First-principles data

compound & space group & system & method & remark & result \\
\hline
GaAlSb2 & P-4m2 & Na on Ga's site, an ordered alloy & r2SCAN+rVV10 with HSE06 band edges & a further charge may be stable & most positive thermodynamically stable charge state 0.00 e; lowest stable charge state q -2 e \\
H scission step BH$_2$OC(CF$_3$)(CHC(CF$_3$)(O))* → BHOC(CF$_3$)(CHC(CF$_3$)(O))* + H* on the (0001) facet of Ru & - & - & harmonic transition-state theory on rev-vdW-DF2 & this method missed its lab check on barriers; a lower, chelated state may have been missed; DFT didn't follow the whole path & log10 of the forward rate constant in s⁻¹ at 200 °C 11.8; log10 of the forward rate constant in s⁻¹ at 300 °C 11.9; log10 of the forward rate constant in s⁻¹ at 400 °C 12.0 \\
ferroelectric orthorhombic hafnium oxide & - & La-N pair (La$_\text{Hf}$–N$_\text{O}$), charge +1, at a 3-fold site of O, C1 symmetry, local vibrational mode: the only one, mainly a stretch of O-N & DFT (r2SCAN) & its lab check passed, but had no case like this & harmonic ¹⁴N → ¹⁵N isotope shift for the defect N atom -18.3 cm^-1; harmonic isotopic shift on replacing ¹⁶O with ¹⁸O at a site 1.39 Å from the defect's N -25.3 cm^-1 \\
fluorine–oxygen-vacancy complex in the vicinity of the Ge(001)–Al$_2$O$_3$ interface & - & depth 0.4 Å into a-Al$_2$O$_3$ above interface 1, the upper Ge(001) face & HISS & one site in one model; includes a wider rearrangement of the stack; the carrier is trapped on other atoms nearby; its rebonding leaves an atom further out short of a bond; not checked against measurements & fluorine binding energy (positive when bound, relative to the free atom) for a charge-conserving reaction at q = -2 4.60 eV \\
beta-silicon nitride & - & substitutional Ga on the Si site (Ga$_\text{Si}$), uncharged, 1 unpaired spin per defect, 1×10^20 defects per cm³, mean over directions & r2SCAN + T-matrix and Boltzmann transport & this method missed its lab check; leaves out scattering by the defect's spin or reorientation; may not be converged in the phonon mesh; this method makes the pure crystal's conductivity far too high; sensitive to a small gap between the defect's levels & κ$_{ph}$ at T = 200 K 116 W m-1 K-1; κ$_{ph}$ at T = 400 K 64.0 W m-1 K-1; κ$_{ph}$ at T = 600 K 46.4 W m-1 K-1 \\
B substituting for Si at the Σ3 (112)[1-10] symmetric tilt grain boundary in diamond-cubic Si & - & substituting on the most open Si site, charge 0, one solute atom per 1.45 nm² & DFT (r2SCAN) & not checked against measurements; its zero is rough, as the thin grains aren't like the bulk; a carrier is delocalized, so it depends on the cell's size & E$_{seg}$ relative to a substitutional site in bulk Si (negative if bound) 0.60 eV \\
gas-phase reaction Hf(CH3O)(MeCp)2(CH3) + cyclo[NHSiH2NHSiH2] → Hf(NHSiH2NHSiH2(cyclo[C(CH3)CHCHCHCH]))(CH3O)(MeCp)(CH3) & - & second reactant: a molecular model of a silazane ring of two Si; surface modeled: silicon nitride & PW6B95-D3(BJ)//ωB97X-D3(BJ) & not checked against measurements; the new group bends back onto the metal, which a surface may not allow; a structure keeps a stray imaginary mode & ΔH$_{rxn}$ at 298 K 18.0 kJ/mol \\
a-SiO$_2$ at a surface coverage of 4.1 OH/nm² & - & reaction O-H* + MgCp2 → O-Mg(C5H5)* + CpH (first ligand exchange), slab area 1.45 nm² per cell & r2SCAN+rVV10 & this method missed its lab check on barriers; a higher saddle may lie on the way; one patch of a glass that a learned potential made; the reference surface relaxed to a lower form & energy barrier relative to the adsorbed reactants 0.16 eV; energy of the activated complex with the isolated reactants taken as zero -0.98 eV; back-reaction barrier from the surface-bound products 0.53 eV; overall barrier height including desorption, max(E$_j$ − E$_i$) over all states i and later states j 0.70 eV \\